Within DFT-LDA, Cd1 Cl1 P1 Pb1 (space group P3m1, #156) (remark: doubtful: it includes the strain energy of another functional's geometry) is found to have a ΔEf of -0.17 eV atom⁻¹.